LAK on r2SCAN geometries gives an O atom (bonded to 1 In, 1 Ga and 1 Zn; 3.60 Å from the defect) at an O vacancy holding one H (charge -1; as H on metal; the missing O was bonded to 1 In, 2 Ga and 1 Zn; nearest metals Zn at 1.8 Å, Ga at 2.2 Å, Ga at 2.4 Å, In at 2.5 Å and Ga at 2.9 Å) in InGaZnO4 with an amorphous structure (remark: such values missed their lab check; a learned potential made the glass; it may ionize in a larger cell; metals trap two of the electrons, and in HSE06 such forms are almost never as stable as charge +1; includes a lasting rearrangement of the glass) a quadrupole coupling C_Q of ¹⁷O of 5.51 MHz.